With rev-vdW-DF2, we obtain for substitutional defect Sn_W in an unsupported 2H-WSe2 sheet one monolayer thick (remark: not checked against measurements) a formation energy when neutral (from α-Sn and bcc W) of 4.19 eV. Calculations on substitutional defect Ga_Mo in an unsupported 2H-MoS2 sheet one monolayer thick with HSE (remark: not checked against measurements) yield a formation energy when neutral (from solid Ga and bcc Mo) of 5.06 eV. Calculations on substitutional defect Ga_W in an unsupported 2H-WS2 sheet one monolayer thick with rev-vdW-DF2 (remark: not checked against measurements) yield a formation energy when neutral (from solid Ga and bcc W) of 4.75 eV. Calculations on divacancy formed by removing one Mo atom and an adjacent Se atom from a freestanding 2H-MoSe2 monolayer with rev-vdW-DF2 (remark: not checked against measurements) yield a formation energy when neutral (from bcc Mo and solid Se) of 6.60 eV, a neutral-state formation energy at the Mo-rich chemical potential limit of 5.68 eV and a neutral-state formation energy at the Se-rich chemical potential limit of 4.75 eV. Calculations on the Mg adatom defect in free-standing monolayer h-BN with rev-vdW-DF2 (remark: not checked against measurements) yield a formation energy in the 0 charge state from hcp Mg of 1.22 eV. With r2SCAN+rVV10, we obtain for a vacancy of Mo beside a vacancy of Te in free-standing monolayer 2H-MoTe2 (remark: not checked against measurements) a formation energy when neutral (from bcc Mo and solid Te) of 4.63 eV, a neutral-state formation energy at the Mo-rich chemical potential limit of 4.30 eV and a neutral-state formation energy at the Te-rich chemical potential limit of 3.96 eV.